Calculated properties

* ThRh2Ge2 (thorium rhodium germanide) (I4/mmm, #139): r2SCAN meta-GGA heat of formation -0.92 eV per atom
* Bi7Lu8TeO32 (C2, #5): HSE06 hybrid DFT calculated E_g 0.00 eV
* Zr2TiN (zirconium titanium nitride) (Immm, #71), interstitial C atom (C(i)): r2SCAN meta-GGA C–host binding energy for a single guest atom 1.82 eV, excess volume of the cell with one added C atom over the pristine cell 3.6 Å³, Δμ_tot of the cell upon incorporation of a single C atom 0.00 μB
* Ca12ThTi11(BO3)24 (P-1): HSE06 hybrid DFT calculated E_g 4.85 eV
* Al15C8SbS8 (C2): r2SCANh calculated E_g 0.46 eV
* PtBaTeO6 (0001) surface (P312, #149): r2SCAN meta-GGA E_surf 0.89 J/m²
* V6CoGe (vanadium cobalt germanide) (Pm-3, #200): r2SCAN meta-GGA heat of formation -0.23 eV per atom
* ScFe2 intermetallic (Fd-3m, #227): r2SCAN meta-GGA ρ 5.96 g/cm³, energy above the convex hull of competing phases -76 meV atom⁻¹, atomization energy per atom 4.62 eV per atom, density of states at the Fermi level 0.63 per eV per atom
* Rb2NiAs2 (Cmcm): r2SCAN meta-GGA modulus of elasticity in shear 12 GPa, modulus of elasticity 30 GPa
* AlS (aluminium monosulfide) (R3m, #160), interstitial Co atom (Co(i)): r2SCAN+rVV10, against HSE06's band edges donor depth below E_c 1.49 eV, acceptor level above the VBM 2.13 eV, deepest defect level measured from the nearest band edge 0.72 eV
* RuRb2ONBr5 (Pnma, #62): HSE06 hybrid DFT calculated E_g 3.10 eV
* YInP2O8 (100) surface (I-4m2, #119): band alignment in G0W0 (on r2SCAN's bands) E_vac − E_VBM (G0W0, lowest-energy surface) 9.86 eV, electron affinity χ of the lowest-energy surface from G_0W_0 3.35 eV
* FeIr3 intermetallic (Pm-3m, #221): r2SCAN meta-GGA modulus of elasticity in shear 162 GPa, modulus of elasticity 412 GPa
* Sr8Ga8O19 (strontium gallium oxide) (Cm, #8), (110) slab: r2SCAN meta-GGA E_surf 1.14 J/m²
* LuAgSb2 (lutetium silver antimonide) (P4/nmm, #129), (112) slab: r2SCAN meta-GGA E_surf 0.67 J/m²
* Pr2Ni3Ge5 (praseodymium nickel germanide) (Ibam, #72): DFT (PBEsol) ρ 8.08 g/cm³, energy above the convex hull of competing phases -3 meV atom⁻¹, density of states at the Fermi level 0.31 per eV per atom